DFT results

* Cd3ZnS2Se2(010) surface (Cm, no. 8), 4.2 Å thick: DFT-PBE VBM depth below vacuum 5.90 eV
* NbWO4 (P2_1/c, no. 14): MACE-MPA-0 (machine-learned potential) average volume per atom 11.4 Å³ per atom
* GeTe, (11-20) film, about 8 Å thick, with Sn for the outermost Ge: r²SCAN+rVV10 VBM depth below vacuum 4.17 eV
* Co2NiSi6(100) surface (I4/mmm, no. 139), 7.5 Å thick: DFT (LDA) (remark: doubtful: it includes the strain energy of another functional's geometry) surface energy γ 2.02 J m⁻²
* ordered Sn0.75Ge0.25(11-20) surface (P3m1, no. 156), 6.8 Å thick hydrogen-passivated film: PBE+D3(BJ) VBM depth below vacuum 5.05 eV
* KSrVO4 (Pnma), Y substituting for Sr, 1 in 4: AM05 total spin moment m_s of the cell 1 Bohr magnetons, largest local spin magnetic moment μ_spin 0.462 Bohr magnetons
* TiTaGe2 (Amm2), (010) surface, 4.5 Å film: DFT-PBE work function φ 3.60 eV
* GeSb2Te4, sheet: DFT-PBE (remark: doubtful) VBM depth below vacuum 5.13 eV
* Nb2CSb MAX phase(11-20) surface, 8.3 Å thick: r²SCAN+SOC work function φ 4.16 eV
* Ni2In3(0001) surface (P-3m1, no. 164), 15.8 Å thick: MACE-MPA-0 (machine-learned potential) surface energy γ 0.89 J m⁻²
* CuAg3I4 (P-43m, no. 215): GFN1-xTB (tight binding) CBM effective mass 0.30 m0
* GaBN2(11-20) surface (P3m1, no. 156), 7.2 Å thick: vdW-DF-cx (remark: doubtful: it includes the strain energy of another functional's geometry) surface energy γ 1.01 J m⁻²